r2SCAN+rVV10 predicts that a single Sb atom adsorbed on a suspended 2H-MoSe2 monolayer has a thermodynamically stable charge state with the Fermi level at mid-gap of 0.00 e.

dielectric-dependent range-separated hybrid r2SCAN gives a single Te atom adsorbed on a suspended 2H-MoS2 monolayer a thermodynamically stable charge state with the Fermi level at mid-gap of 0.00 e, a most positive stable charge state of 1 e and a lower end of the range of stable charges of 0.00 e.

HSE gives a vacancy of Se beside a vacancy of Se across the layer in free-standing monolayer 2H-WSe2 a thermodynamically stable charge state with the Fermi level at mid-gap of 0.00 e, a most positive stable charge state of 0.00 e and a lower end of the range of stable charges of -1 e.

r2SCAN+rVV10 predicts that an adatom of H on free-standing monolayer WS2 (2H) under 2% biaxial compression has a thermodynamically stable charge state with the Fermi level at mid-gap of 0.00 e.

rev-vdW-DF2 gives CN on Te's site in free-standing monolayer 2H-MoTe2 a thermodynamically stable charge state with the Fermi level at mid-gap of 1 e.